formula & symmetry & system & functional & remark & effective mass of electrons [m0] & expt. \\
\hline
Cs3KRb2Cl3Br3 & Cmm2, no. 35 & - & PBE & - & 0.35 & - \\
thortveitite-type cadmium pyrovanadate & - & (001) in-plane biaxial strain of -3.6% & PBE & - & 1.62 & - \\
LiAgO & P-42m, no. 111 & - & PBE & - & 0.63 & - \\
In4Al4NP7 & Cm, no. 8 & - & LAK & - & 0.21 & - \\
Pb2HfZrO6 & R3m, no. 160 & +0.5% uniaxial deformation along [11-20] & PBEsol & doubtful & 0.35 & - \\
GeSi2N4 & P21/m & -1% biaxial strain in the (001) plane & PBEsol & doubtful & 0.44 & - \\
H2ZnSO5 & P-1, no. 2 & under biaxial strain of -3.6% in the (100) plane, other dimensions fixed & mBJ & doubtful: the differences between the cells may be largely numerical noise or rounding & 0.56 & - \\
germanium oxide & P6_222, no. 180 & lattice fixed to that of TiO2 & PBEsol & - & 0.30 & - \\
CsSr2AsI2 & P-6m2, no. 187 & - & PBE & - & 0.24 & - \\
K4SnS4 & P-43m, no. 215 & (001) in-plane biaxial strain of +1.5% & RPBE & - & 0.45 & - \\
cubic cesium lead tribromide & Pm-3m, no. 221 & ε = +2.4% along [110], all other strain components zero & PBE & - & 0.24 & - \\
ScCu2InO4 & C2/m, no. 12 & - & PBEsol & - & 0.51 & - \\
W4Se3Te5 & P3m1 & - & PBE & - & 0.50 & - \\
Na2In2GeS6 & Cc & +2.25% uniaxial strain along [100], other dimensions held & LDA & - & 0.26 & - \\
Cu4In3GaO8 & P2/m, no. 10 & P = 6 GPa & PBE & - & 0.49 & - \\
Sc2GaAlO6 & Cm, no. 8 & - & PBEsol & - & 0.48 & - \\
ZrGeO4 & Pmn21 & - & MS2 & - & 0.37 & - \\
K6TaNbO16 & C2 & - & PBE & doubtful & 3.81 & - \\
SiO2 & P6222 & +1.6% biaxial strain in the (10-10) plane & GLLB-SC & - & 0.56 & SiO2 (amorphous): electron mass 0.5 m_e (film, tunnelling effective mass, thermally grown thin oxide, Fowler-Nordheim tunnelling) \\
InGaAlAs3 & Imm2 & - & PBEsol & - & 0.04 & - \\
InAl4GaN6 & P3m1, no. 156 & - & PBEsol & - & 0.36 & - \\
hexagonal lithium peroxide & P6_3/mmc, no. 194 & - & PBE & - & 0.92 & - \\
HfZr3O8 & P-42m, no. 111 & (110) in-plane biaxial strain of -2% & PBEsol & doubtful & 0.84 & - \\
AuAlTi2O6 & Pmm2 & at 15 GPa & PBEsol & doubtful & 1.96 & - \\